crystal, system, functional, remark, result
"Si(100)-(2×1), with one Cl on each dimer atom", "C atom (in C6H10; bonded to 2 H and 2 C; one of 2 alike) of reacted 3-hexyne (turned into C6H10Cl (with Cl from the slab, on Si)), coverage 0.85 per nm²", HSE06 ΔSCF on r²SCAN+rVV10 geometries, not checked against measurements; other products may be lower, core-level C 1s binding-energy shift (relative to C bonded to 2 H and 2 C in gaseous hexyne) -1.20 eV
"dried non-crystalline SiO2 with strained, surface-exposed Si and free OH at an areal density of 1.4 nm⁻²", "C atom (bonded to H and 2 N) of intact adsorbed imidazole, adsorbate coverage of 0.69 per nm²", r²SCAN ΔSCF on r²SCAN+rVV10 geometries, "not checked against measurements; one small patch, and a learned potential made the glass; the surface is metastable, as it has a lower form", core-level C 1s binding-energy shift (relative to C bonded to H and 2 N in gaseous imidazole) 1.84 eV; initial-state part of the C 1s shift (relative to C bonded to H and 2 N in gaseous imidazole) 2.75 eV; final-state (screening) part of the C 1s shift (relative to C bonded to H and 2 N in gaseous imidazole) -0.91 eV
monoclinic HfO2(-111) hydroxylated to 2.3 bridged and 2.3 terminal OH groups/nm², "C atom (in C9H17HfN2O3; bonded to H, 2 C and Hf; C-C 1.42 to 1.52 Å, C-Hf 2.43 Å; one of 2 alike) of the adsorbed product of the step O-Hf(C5H5)(NMe2)2* + O3 → O-Hf(NMe2)2(C5H5O3)* (earlier: HfCp(NMe2)3 binds at O-H and loses NMe2 as HNMe2), adsorbate coverage of 0.76 per nm²", HSE06 ΔSCF on r²SCAN+rVV10 geometries, not checked against measurements; the product may have lower forms, "core-level C 1s binding-energy shift (relative to C bonded to H, 2 C and Hf in gaseous HfCp(NMe2)3) -1.15 eV"
β-Si3N4(0001) surface with 6.0 NH2 and 6.0 NH groups per nm², "C atom (in CH5InN; bonded to 3 H and In) of the adsorbed product of the step N-InMe2* + NH3 → N-InMe(NH2)* + CH4 (earlier: InMe3 binds at N-H and loses Me as CH4), adsorbate coverage of 0.67 per nm²", r²SCAN ΔSCF on r²SCAN+rVV10 geometries, not checked against measurements; the product may have lower forms, core-level C 1s binding-energy shift (relative to C bonded to 3 H and In in gaseous InMe3) -1.62 eV; initial-state part of the C 1s shift (relative to C bonded to 3 H and In in gaseous InMe3) -0.60 eV; final-state (screening) part of the C 1s shift (relative to C bonded to 3 H and In in gaseous InMe3) -1.02 eV